{"formula": "LaNi2Ga2", "sg": "Fddd", "xc": "DFT-r2SCAN", "ε″ (interband, 0.5 eV)": 98, "ε″ (interband, 0.75 eV)": 53, "ε″ (interband, 1 eV)": 28, "ε″ (interband, 1.25 eV)": 19, "ε″ (interband, 1.5 eV)": 18, "ε″ (interband, 2 eV)": 13}